Task: estimate the r2SCAN+rVV10 result for Sr2TaMoO6 (I4/m).
Answer: formation energy per atom -3.04 eV/atom

Task: estimate the r2SCAN result for RaSrSn (Pnma, orthorhombic).
Answer: formation energy per atom -0.72 eV/atom

Q: What does r2SCAN give for Li5Rh3O8 (R-3m, rhombohedral)?
A: The formation energy per atom is -1.55 eV/atom.

Q: What does r2SCAN+rVV10 give for HfClF3 (Fmmm, orthorhombic)?
A: The formation energy per atom is -3.53 eV/atom.

Q: What does r2SCAN give for TiV2B2 (Cmmm, orthorhombic)?
A: The formation energy per atom is -0.72 eV/atom.

Q: What does r2SCAN+U give for KMo2O6 (P4/mmm, tetragonal)?
A: The formation energy per atom is -2.00 eV/atom.

Task: estimate the rev-vdW-DF2 result for As2O2S (Pmn2_1, orthorhombic).
Answer: formation energy per atom -0.85 eV/atom

Q: What does r2SCAN give for YScGe (Pnma) (no spin)?
A: The formation energy per atom is -0.80 eV/atom.

Q: What does r2SCAN+U give for Mn3Al4Cr2O12 (I4_1/amd, tetragonal)?
A: The formation energy per atom is -2.80 eV/atom.

Q: What does r2SCAN+rVV10 give for Y3AgRh2Te4 (I-42d, tetragonal)?
A: The formation energy per atom is -1.11 eV/atom.

Q: What does r2SCAN+rVV10 give for LaAlI (P-3m1)?
A: The formation energy per atom is -1.13 eV/atom.

Task: estimate the r2SCAN result for K2NaYP2 (P-4m2, tetragonal).
Answer: formation energy per atom -0.85 eV/atom